At the GGA-PBEsol level, Al1 Ga1 N3 Sc1 in I4mm, #107 shows a hole mass (harmonic mean over directions) of 0.311 m_e, a shear modulus (Hill average) of 155.7 GPa, a Young's modulus (Hill average) of 378.9 GPa, an elastic constant C11 of 446.4 GPa and an elastic constant C12 of 51.36 GPa.